Simulation summary

N on Si's site near the interface of pseudomorphic Si0.75Ge0.25 on Si(001), 7.9 Å into the Si0.75Ge0.25 from interface 1, at a site bonded to 1 Ge + 3 Si, Fermi level at the VBM of Si0.75Ge0.25, against N2 molecules and Si / HSE06 (remark: one site in one model; not checked against measurements) / formation energy (charge +1): 1.48 eV / formation energy (charge 0): 1.63 eV / formation energy (charge -1): 2.21 eV
SiBr adsorbed on Si-terminated Mo5Si3(110) / rev-vdW-DF2 (remark: this method missed its lab check) / formation energy (against SiH4(g), HBr(g) and H2(g)): -1.55 eV
Si on C's site near the interface of nitrided SiO2 on the polar faces of 4H-SiC, 0.7 Å into the 4H-SiC from interface 1, the Si face, (0001), of 4H-SiC against nitrided SiO2, at a site bonded to 4 Si, Fermi level at the VBM of 4H-SiC, against Si and graphite / HSE06 (remark: one site in one model; includes a wider rearrangement of the stack; its rebonding leaves an atom further out short of a bond; not converged with the cell's size; not checked against measurements) / formation energy (charge +4): 1.98 eV
As vacancy in the interface region of Al₂O₃ on As-terminated In₀.₅Ga₀.₅As(001), 9.7 Å into the In0.5Ga0.5As from interface 1, the upper As-terminated (001) face of In0.5Ga0.5As against Al2O3, at a site bonded to 2 Ga + 2 In, Fermi level at the VBM of In0.5Ga0.5As, against grey As / HSE06 (remark: one site in one model; the defect moves or rebonds away from this site; not converged with the cell's size; not checked against measurements) / formation energy (charge -3): 5.53 eV
single-atom N adsorbate on the Ir(100) facet / optB88-vdW//rev-vdW-DF2 (remark: the same calculation in rev-vdW-DF2 missed its lab check) / formation energy (against NH3(g) and H2(g)): 0.65 eV
AlH(N(CH3)2) adsorbed on Al-terminated D023-ZrAl3(110) / optB88-vdW//rev-vdW-DF2 (remark: the same calculation in rev-vdW-DF2 missed its lab check) / formation energy (against Al(s), CH4(g), NH3(g) and H2(g)): 0.11 eV
oxygen vacancy (V_O) close to the interface between amorphous La₂O₃ and amorphous SiO₂, 1.6 Å from interface 1 in a-SiO₂, coordinated by 2 Si, EF at the a-La₂O₃ VBM, chemical potential referenced to O₂ molecules / r2SCAN (remark: one site in one model; not checked against measurements) / formation energy (charge 0): 5.65 eV
Al(CH3)2Cl2 adsorbed on Al/Ru-terminated RuAl(110) / r2SCAN+rVV10//rev-vdW-DF2 (remark: the same calculation in rev-vdW-DF2 missed its lab check; a bond is so stretched that an adsorbate may be little more than its pieces; some starts fell apart, so it may be short-lived; the slab's lower magnetic state isn't used) / formation energy (against Al(s), CH4(g), HCl(g) and H2(g)): -3.15 eV